Formula; Space group; System; expt.; Method; Remark; Result
ordered Cs0.5K0.5ZnBi; P-3m1, #164; -; -; BLYP; -; heat of formation -0.4 eV per atom
AuCs5O2Se; P4/mmm, #123; -; -; DFT-HSE06; -; heat of formation -1.0 eV per atom
Zn2SiO4-V; Imma; -2.4% biaxial strain in the (100) plane; -; PET-MAD-S 1.6 (machine-learned potential); -; "strain energy 11.28 meV per atom; mean in-plane normal stress in the tension-positive convention -7.868 GPa"
CoZr2As2; P6_3/mmc, #194; -; -; DFT-HSE06; without LO-TO splitting; highest optical phonon frequency at Γ 303 cm-1
HgLi2GeS3Se; Cc, #9; -; -; revM06; doubtful: it includes the strain energy of another functional's geometry; E − E(Cm ordering) 8.384 meV per atom
3R-MoSe2; R3m, #160; uniaxial [0001] strain of -1%; MoSe2 (phase not stated): hole mass = 0.67 m_e (monolayer, spin-resolved, lighter of two spin-split valence bands); LDA (VWN); -; reciprocal of the direction-averaged inverse hole effective mass 0.984 m_e
SnSr3Se; Pm-3m, #221; -; -; GAM; -; atomic volume 42 Å³ per atom
C4H6; C2/m, #12; -; -; DFT (LDA); doubtful: it includes the strain energy of another functional's geometry; heat of formation 0.0 eV per atom
NiPd2Fe; P2/m, #10; at a pressure of 8 GPa; -; WC; -; total magnetic moment per atom 1.1 μB/atom
ordered Ba0.5Sr0.5SnH6; R-3m, #166; -; -; DFT-HSE06; -; calculated minimum direct band gap 3.298 eV
ordered CdS0.75Te0.25; Cmmm, #65; -; -; DFT-PBEsol; -; atomic volume 22 Å³ per atom
Sn2ZnCa4; R-3m, #166; -; -; PET-OMat-S (machine-learned potential); -; "Hill shear modulus 23.09 GPa; Hill-averaged Young's modulus 55.74 GPa; elastic constant C11 63.33 GPa; elastic constant C12 16.25 GPa; elastic constant C13 16.16 GPa; elastic constant C33 61.66 GPa"